Simulation summary

crystal; space group; theory; volume [Å³/atom]
tetragonal ScSbF6; P42/mcm; r²SCAN+rVV10; 13